First-principles data

Task: estimate the DFT-r2SCAN result for a (001)-oriented surface of LaIr2Si (I41/amd).
Answer: surface energy σ 1.43 J m⁻²

Task: estimate the r2SCAN+rVV10 result for MnTh2N3 (Immm).
Answer: calculated density 10.85 g/cm^3, cohesive energy E_c 6.73 eV per atom and N(E_F) 0.243 per eV per atom
Experiment gives MnTh2N3 (Immm) a density of 10.796 g/cm³ (from lattice constants).